Simulation summary

compound	symmetry	case	functional	mean distance from C to 3 Si neighbours (for the defect's C, 64-site cell, one k-point) [Å]	net spin moment [μB]
diamond cubic Si	Fd-3m	Ga on Si's site next to interstitial C, charge -1, Cs symmetry	DFT-r2SCAN	1.784	0